First-principles data

At the r²SCAN level, B2 Nb3 S1 [P6₃/mmc] shows an interband contribution to ε_2 at 3 eV of 16 and an interband contribution to ε_2 at 5 eV of 10. At the r²SCAN level, Ga1 Ge1 Y1 [Cc] shows an interband contribution to ε_2 at 0.5 eV of 78, an interband contribution to ε_2 at 0.75 eV of 47, an interband contribution to ε_2 at 1 eV of 35, an interband contribution to ε_2 at 1.25 eV of 31, an interband contribution to ε_2 at 1.5 eV of 28 and an interband contribution to ε_2 at 2 eV of 20.